r2SCAN predicts that the (101) surface plane of tetragonal MoSi2 has an E_surf of 2.3 J/m².

r2SCAN gives the (221) surface plane of L12 Cu3Al an E_surf of 1.7 J/m².

r2SCAN gives the (112) surface of CeIr2B2C (I4/mmm) an E_surf of 1.8 J/m².

r2SCAN gives the (001) surface plane of O4 Sr2 Ti1 (No. 14) an E_surf of 0.8 J/m².

r2SCAN predicts that the (0001) surface plane of C14 Laves phase ThTc2 (alternative termination) has an E_surf of 1.8 J/m².

As measured, Mo (bcc, Im-3m) has a mean surface energy of 2.2 J/m². r2SCAN gives the (321) surface plane of Mo (No. 229) an E_surf of 3.2 J/m².

r2SCAN gives the (001) surface plane of Al2 Mo1 Nb1 Ti4 (No. 139) an E_surf of 2.2 J/m².

r2SCAN gives the (101) surface plane of Ge2 Pd2 Y1 (No. 139) an E_surf of 1.3 J/m².

r2SCAN gives the (110) surface plane of B2 C1 Ce1 Ru2 (No. 139) an E_surf of 1.7 J/m².

PBE predicts that the (211) surface of β-HgS (F-43m) has an E_surf of 0.2 J/m².

r2SCAN predicts that the (100) surface plane of Mg1 Ru1 Si1 (No. 62) has an E_surf of 1.7 J/m².